Calculated properties

crystal & functional & remark & breaking Si-I bond distance at the TS [Å] & magnitude of the TS imaginary frequency with the slab atoms held fixed [cm^-1] & q_ads(TS), net Bader charge [e] & ZPE correction to Ea,fwd [eV] \\
\hline
elementary step SiIOC(CH3)(CHC(CH3)(O))(ads) → SiOC(CH3)(CHC(CH3)(O))(ads) + I(ads) on ScSi(010) with Sc/Si termination, indexed with axes c < a < b & rev-vdW-DF2 & - & 3.16 & 31 & -2.07 & -0.01 \\
SiBr2I* dissociation to SiBr2* and I* on Mo/Si-terminated t-MoSi2(110) & rev-vdW-DF2 & further bonds break past the saddle & 3.81 & 21 & -0.63 & 0.00 \\
I atom transfer from adsorbed SiI3OCH3 to the Si-terminated NbSi2(10-12) surface, leaving SiI2OCH3* & rev-vdW-DF2 & further bonds break past the saddle & 2.76 & 26 & -0.34 & -0.03 \\